Simulation summary

Calculations on Mn4CoAl5(110) (#123) (3.9 Å film) with GGA-PBEsol yield a surface formation energy of 2.2 J/m².
With HSE, we obtain for Ca2CrNbO6(010) (#14) (5.5 Å film) (remark: not the ground state) a surface formation energy of 1.3 J/m².